{"compound": "triclinic C₁₄H₁₂O₈S₄", "space_group": "P1̄, No. 2", "system": "+0.5% strain applied along the [001] axis", "method": "r²SCAN+D4", "conduction-band effective mass [mₑ]": 3.17}